Calculations on O vacancy near the amorphous La$_2$O$_3$/amorphous SiO$_2$ interface (site in the amorphous SiO$_2$ film, 1.6 Å off interface 1, CN = 2 (Si)) with r2SCAN meta-GGA (remark: one site in one model; a metastable level in HSE06; the defect moves or rebonds away from this site; a nearby site is lower; a lower state of another sort isn't counted; not converged with the cell's size; the same calculation in HSE06 missed its lab check) yield a transition level above valence band of amorphous La2O3 (+2/+1) of 3.70 eV.